Calculated properties

With r²SCAN, we obtain for P on In's site next to P on In's site in zinc-blende InP (F-43m) (charge +2, Cs symmetry, atom: the defect's P with the longer distance to its nearest P, with 4 P as neighbours) (remark: the defect has a further local mode, which wasn't calculated; further local modes may be missing; may depend on the cell's size and k-points) a largest principal self-force constant with all other atoms frozen of 10.8 eV/Å², a middle eigenvalue of the on-site force-constant matrix with all other atoms held fixed of 9.57 eV/Å² and a smallest eigenvalue of the on-site force-constant matrix with all other atoms held fixed of 7.09 eV/Å².

Calculations on Al on Ga's site next to a vacancy of Ga in InGaZnO4 (P2/m) (with its cations ordered, net spin 1 μB at charge -2 and 0 μB at charge -3, in a metastable form at charge -3) with HSE yield a (2-/3-) triple acceptor level above the valence band of 1.73 eV and a (2-/3-) triple acceptor level below the conduction band of 1.29 eV.

With r2SCAN+rVV10, we obtain for the etch step (*O)2SiF2 + HF(g) → (*O)SiF3 + *OH (HF breaking the Si-O back bond; once the site has reacted with 1 HF) on amorphous SiO2 with 4.1 F per nm² (at the Si that starts bonded to F at 1.56, F at 1.57, O at 1.60 and O at 1.60 Å, whose 1.60 Å bond breaks, 1.45 nm² cell) (remark: one patch of a glass that a learned potential made; one site of one small amorphous model; the surface is metastable, as it has a lower form) a Si-F distance at the transition state (a bond that the reaction forms) of 1.85 Å, a O-H distance at the transition state (a bond that the reaction forms) of 1.20 Å, a scissile F–H bond length in the transition structure of 1.18 angstrom, a scissile Si–O bond length in the transition structure of 1.74 angstrom and a TS imaginary frequency (lower bound) of 856 cm^-1.

Calculations on one Bi adatom at the A step of Rh(111), the step with a square microfacet with transition-state theory on r2SCAN+rVV10 with PBEsol's prefactor (remark: this method missed its lab check on barriers; the slab's magnetism may be an artefact) yield a rate constant k(25 °C) per path for terrace hops of 6.8e+08 s⁻¹, a rate constant k(100 °C) per path for terrace hops of 3.1e+09 s⁻¹, a rate constant k(250 °C) per path for terrace hops of 1.8e+10 s⁻¹ and a rate constant k(400 °C) per path for terrace hops of 4.7e+10 s⁻¹.

With PBEsol at r2SCAN's lattice, we obtain for N on O's site in monoclinic ZrO2 (P21/c) (charge +2, at a 3-fold site of O, C1 symmetry, local vibrational mode: the only one, mainly a stretch of O-N) (remark: its lab check passed, but had no case like this) a harmonic vibrational wavenumber of 1013 cm^-1.

With ωB97M-V//ωB97X-D3(BJ), we obtain for the gas-phase abstraction Co(Me-amd)2 + H → Co(CH3NC(CH3)NCH2)(Me-amd) + H2 (Me-amd: N,N'-dimethylacetamidinate) (remark: spin-contaminated) an Eckart transmission coefficient for the highest-energy transition state at 100 °C of 1, an Eckart transmission coefficient for the highest-energy transition state at 200 °C of 1, an Eckart transmission coefficient for the highest-energy transition state at 300 °C of 1 and an Eckart transmission coefficient for the highest-energy transition state at 400 °C of 1.

With r2SCAN with half a core hole, we obtain for an O atom (neighbours Ga at 1.80 Å (which has 4 O), Ga at 1.87 Å (5 O), Ga at 2.12 Å (6 O)) in amorphous gallium zinc oxide with an atomic Ga:Zn ratio of 5:1 (defect-free, quenched sample 7, 1 eV broadening, energy scale calibrated to ZnO's measured peak) (remark: not checked against measurements; a learned potential made the glass) an O K-edge absorption intensity at the top of peak 1 of 3 (as a cross section) of 1.44 Mb, an O K-edge XAS intensity at the top of peak 2 of 3 (as a cross section) of 0.96 Mb and an absolute height of the 3rd of 3 oxygen K-edge absorption peaks of 0.52 Mb.

Calculations on an O atom (bonded to 1 Ga and 2 Zn; 3.79 Å from the defect) at an O vacancy holding two H (charge 0; as two H on metals; the missing O was bonded to 2 Ga and 1 Zn; nearest metals Zn at 1.7 Å, Ga at 2.3 Å, Ga at 2.3 Å, Zn at 3.4 Å and Ga at 3.4 Å) in amorphous Ga-Zn oxide (Ga:Zn = 1:2) with r²SCAN (remark: not checked against measurements; a learned potential made the glass; with the core hole its sign may differ) yield an initial-state O 1s core-level shift (CLS) from the mean O binding energy in the defect-free film of -0.05 eV and a defect-induced initial-state shift in the O 1s binding energy of the same atom of 0.20 eV.

Calculations on cubic SrTiO₃ (Pm-3m) containing 6.2×10²⁰ cm⁻³ substitutional Nb on Ti sites (3.7% site fraction) (periodic array of neutral dopants, at the undoped r2SCAN lattice, no spin-orbit coupling) with LAK on r2SCAN geometries (remark: not checked against measurements; forms that distort the whole host were lower) yield a rigid-band EF − E_CBM of the pure host at equal electron concentration of 0.108 eV and a N(EF) of the undoped host with rigid bands filled to the same electron concentration of 9.5e+21 per eV per cm³.

With r2SCAN-D4//ωB97X-D3(BJ), we obtain for the product complex of the gas-phase abstraction Si(CH3)3(N(CH3)2) + F → Si(CH2)(CH3)2(N(CH3)2) + HF (doublet) (remark: not checked against measurements) a 298 K enthalpy referenced to the isolated reactants of -208.3 kJ/mol.

With ωB97M-V/C-PCM//B3LYP-D4, we obtain for OH⁻ attack on a SiF₃-OSiH₃ cluster representing SiO₂ with Si–O bond rupture in aqueous medium (no further explicit waters, etchant at 1 mol/L, associative path) (remark: this method missed its lab check; with so few waters the separated reactants lie too high, so the etchant seems too reactive) a Gibbs free energy of association of the separated reactants into the reactant complex at 25 °C of 16.7 kJ/mol, a Gibbs free energy change for forming the intermediate adduct from the separated reactants at 25 °C of -164.0 kJ/mol, a ΔG(separated reactants → TS2) for Si–O bond cleavage with transfer of hydrogen at 25 °C of -69.8 kJ/mol and a Gibbs free energy change from the separated reactants to the product complex at 25 °C of -116.6 kJ/mol.

Calculations on the reaction Sb(CH3)3(g) → Sb(CH3)2* + CH3* (dissociative adsorption; Sb(CH3)2 goes to the Sb atom and CH3 to the In atom) at two bonded surface atoms (bare In and bare Sb) on InSb(110) surface without adsorbates (1.80 nm² cell) with HSE06-D3(BJ)//r2SCAN+rVV10 (remark: not checked against measurements) yield an energy of adsorption before reaction, with negative values for bound states of -1.25 eV and a ΔE_rxn from the separated reactants to the product of -1.19 eV.

Calculations on the ligand transfer O* + WOF4 → O-WOF3* + F*, which hands F to a top Zn atom (originally bonded to 3 O) on bare wurtzite ZnO(10-10) (1.34 nm² cell) with rev-vdW-DF2//r2SCAN+rVV10 (remark: not checked against measurements; a higher saddle may lie on the way) yield an activation barrier relative to the adsorbed state of 0.63 eV, a transition state energy with respect to the separated reactants of -1.47 eV and a transition-state energy relative to the final state, ETS − EFS of 0.20 eV.

Calculations on a freestanding (10-10)-oriented film of wurtzite GaN (P63mc, 6 cation layers thick) (2×1 cell, bare, doped with 1 Sc for Ga per 33 Å² cell, dopants in the outermost cation layer) with LDA on r2SCAN+rVV10 geometries (remark: the same calculation in r2SCAN+rVV10 missed its lab check) yield a segregation energy from the film center, negative if favorable of -0.325 eV per Sc.

Calculations on the Ge(Al)–Ca(Al) pair in wurtzite AlN (charge +1, spin 1/2, about C1 symmetry, nucleus: Al with 4 N at 1.86 to 1.90 Å, 1.9 Å from the atom with the most spin, the lower in isotropic coupling's size of 2 such) with r2SCAN on HSE06 geometries yield a ²⁷Al quadrupolar coupling constant of 5.74 MHz and an atomic spin population (Voronoi partitioning) of -0.006 electrons.

With HSE06 ΔSCF on r2SCAN+rVV10 geometries, we obtain for a C atom (bonded to 3 H and S) of intact adsorbed MeSH on monoclinic HfO₂(-111) fluorinated to 18.3 F atoms/nm² (coverage 0.76 per nm²) (remark: not checked against measurements; the surface is metastable, as it has a lower form; a bond of the surface opens) a core-level C 1s binding-energy shift (relative to C bonded to 3 H and S in gaseous MeSH) of -0.02 eV.